Computed values

compound	space group	case	functional	remark	result
monoclinic Al2Zn3Si3N8	Pm	-	DFT (LDA)	doubtful: it includes the strain energy of another functional's geometry	formation energy per atom -0.9 eV atom⁻¹
ScAu2Al	Fm-3m	neutral Au vacancy, 32-atom cell	DFT (r2SCAN)	-	average outward relaxation of the first-neighbor shell around the defect -0.036 Å; max. displacement of host atoms 0.104 Å
triclinic Si4AsN3O2	P1	-	SevenNet-0 (machine-learned potential)	-	bulk modulus B0 82 GPa
monoclinic Ni8ScLa3	Cm	neutral vacancy on the La sublattice (VLa) (next to 4 La and 12 Ni), supercell size: 36 atoms	hybrid DFT (HSE06)	-	density of states within about 0.4 eV of the Fermi energy 0.440 states/eV per atom